Computed values

When TeSe5 (C2) (+2.4% biaxial strain in the (001) plane) is calculated with PBE+D3(BJ), the cell volume per atom is 26.3 A^3/atom.

When ordered ZnTe₀.₅Se₀.₅ (P-4m2, #115) (-1% biaxial strain in the (100) plane) is calculated with WC, the calculated band-gap energy is 0.72 eV. Experiment gives unstrained ZnTe0.5Se0.5 (alloy, F-43m) a band gap of 2.3 eV.

We ran PBE on breithauptite (nickel antimonide) and found that its formation enthalpy is -0.21 eV/atom. When it is measured, the formation enthalpy is -66.2 kJ/mol (γ).

When Cr₃HgO₈Y (P6₃mc, #186) is calculated with PBE+U, the unit-cell parameter a is 6.068 Å and the lattice constant c is 10.37 Å.

When ordered Si₁.₅Ge₀.₅C (Cm, #8) is calculated with PBEsol, the calculated band-gap energy is 0.00 eV.

We ran PBE on KMo₂O₆Y (P-6m2, #187) (on the lattice of KYMn2O6) and found that its mean nearest-neighbour distance is 2.139 Å and its mean Mo-site bond distance (CN = 6) is 2.007 Å.

When CaCu₄Li (Cmmm, #65) (+0.5% biaxial strain in the (100) plane) is calculated with PBEsol, the density of electronic states g(E) within roughly 0.2 eV on either side of the Fermi level is 0.397 states/eV per atom.

We ran PBE+D3(BJ) on ordered W₀.₅Mo₀.₅Se₂ (Pm, #6) and found that its mean Se-site bond distance (CN = 3) is 2.563 Å.

We ran MACE-MPA-0 (machine-learned potential) on Co₉MoTa₂ (R3m, #160) (remark: without LO-TO splitting) and found that its highest Γ-point phonon frequency is 271 cm-1.

We ran PBEsol on BaCaO₆Sn₂ (Pmm2, #25) and found that its mass density is 6.210 g/cm^3, its mean nearest-neighbour distance is 2.152 Å, its unit-cell parameter a is 4.070 Å, its cell length b is 5.768 Å, its lattice constant c is 5.819 Å and its mean Sn-site bond distance (CN = 6) is 2.047 Å.

When ordered In₀.₅Ga₀.₅As (P3m1, #156) is calculated with HSE06, the calculated band-gap energy is 0.44 eV. Measurements on In0.5Ga0.5As (alloy, F-43m) find a band gap of 0.72 eV (polycrystal, 300 K, direct, n = 5e16 to 2.5e18 cm-3, photoconductivity).

We ran PET-MAD-S 1.6 (machine-learned potential) on ordered Ga₀.₅Al₁.₅O₃ (R3, #146) (-1.5% biaxial strain in the (11-20) plane) and found that its E(ε) − E(0) is 6.090 meV atom⁻¹ and its mean in-plane normal stress in the tension-positive convention is -7.585 GPa.